Computed values

formula, symmetry, system, theory, remark, result
RbCrVCl6, P312, "(11-20) surface, 6.2 Å film", hybrid DFT (HSE06), -, electron affinity (EA) 4.47 eV
rhombohedral CoPd₂Ni₄, R3m, -, DFT (PBEsol), -, DOS within ~0.2 eV of E_F 1.459 states/eV per atom; spin polarization P close to the Fermi level -73.81 %; maximum spin magnetic moment on a single atom 1.841 Bohr magnetons
trigonal Mg₃Y₃PtGa₂, P31m, -, DFT (r2SCAN), -, unit cell dimension a 7.319 Å; length of lattice vector c 4.294 Å
Zn7S4Te3, R3m, "neutral Zn vacancy (site 3 of 7), 42-atom cell", DFT (LDA), doubtful, total spin magnetic moment of the cell 0.004 Bohr magnetons
Hf2NbAg, P4/mmm, "(110) surface, 4.8 Å film", DFT (r2SCAN), -, average nearest-neighbor distance ⟨d_NN⟩ 2.764 Å; vertical distance between the film's topmost and bottommost nuclei 2.417 Å; minimum distance between any two atoms 2.731 Å
triclinic Pd₂Pt, P-1, -, EAM (force field), -, mean atomic volume 14.7 Å³/atom
tetragonal MgHfZrPd, P4mm, "Ta replacing Hf (Ta_{Hf}), 1 out of 8", hybrid DFT (HSE06), -, DOS within ~0.4 eV of E_F 0.451 states/eV per atom
trigonal InSiTe₃, P-31m, "Nb replacing In (Nb_{In}), 1 out of 6", hybrid DFT (HSE06), -, computed max. energy gap near E_F 0.505 eV; computed HOMO-LUMO energy gap ΔE_HL 0.000 eV
trigonal ordered AlAs₀.₁₂₅Sb₀.₈₇₅, P3m1, "Sn replacing Sb (Sn_{Sb}) (site 2 of 7), 1 out of 21", hybrid DFT (HSE06), doubtful: it includes the strain energy of another functional's geometry, substitution energy 1.49 eV
W2Ir9Pd, P4/mmm, -, hybrid DFT (HSE06), -, DOS within ~0.4 eV of E_F 0.449 states/eV per atom
tetragonal RuAl₂(101), I4/mmm, 5.9 Å slab, DFT (r2SCAN), -, work function φ 4.42 eV
hexagonal Co₂AgAl(11-20), P-6m2, 5.3 Å slab, PBEsol+DMFT, -, maximum dynamically screened moment of a d shell in the paramagnetic state 1.362 Bohr magnetons; highest instantaneous on-site magnetic moment of the d electrons 1.738 Bohr magnetons; effective mass enhancement 4.424
Ba2WInO6, Fm-3m, "Cs substituting for Ba, 1 in 8", DFT (r2SCAN), -, substitution energy 1.62 eV
rhombohedral Hf₂GaN, R3m, -, r2SCAN+D3(BJ)-ATM, -, DOS within ~0.2 eV of E_F 0.326 states/eV per atom; Fermi velocity averaged over the Fermi surface 5.602 10⁵ m/s
monoclinic Ca₂Au₂Al(100), C2/c, 19.7 Å slab, hybrid DFT (HSE06), -, DOS within ~0.2 eV of E_F 0.440 states/eV per atom
monoclinic Y₂FeC₂(001), C2/m, 11.3 Å slab, r2SCAN+rVV10, -, surface formation energy 2.15 J/m2
trigonal PtPd₂Te₃Se₃, P3m1, -, DFT (PBEsol), -, mean atomic volume 21.5 Å³/atom
monoclinic GdP₅, P2₁/m, "La replacing Gd (La_{Gd}), 1 out of 6", hybrid DFT (HSE06), -, computed max. energy gap near E_F 0.548 eV; computed HOMO-LUMO energy gap ΔE_HL 0.548 eV; total spin magnetic moment of the cell 35 Bohr magnetons; maximum spin magnetic moment on a single atom 7.074 Bohr magnetons
orthorhombic Zr₆NbRh₅(001), Immm, 13.7 Å slab, HISS, doubtful: it includes the strain energy of another functional's geometry, surface formation energy 1.64 J/m2
1T-PtTe₂, -, "Zr replacing Pt (Zr_{Pt}), 1 out of 9", DFT (PBEsol), -, DOS within ~0.4 eV of E_F 0.395 states/eV per atom
tetragonal MgNi₂Si₂, I4/mmm, -, DFT (r2SCAN), -, unit cell dimension a 3.809 Å; length of lattice vector c 9.532 Å
tetragonal WIr, P4/mmm, -, DFT (r2SCAN), -, unit cell dimension a 2.757 Å; length of lattice vector c 3.916 Å; ρ_calc 20.98 g/cm^3; average nearest-neighbor distance ⟨d_NN⟩ 2.757 Å; minimum distance between any two atoms 2.757 Å
orthorhombic Zr₂MoGe₆(001), C222, 6.9 Å slab, DFT (r2SCAN), doubtful, DOS within ~0.2 eV of E_F 0.592 states/eV per atom
orthorhombic BaPd₄B(001), Pnma, 17.9 Å slab, DFT (PBEsol), -, work function φ 3.04 eV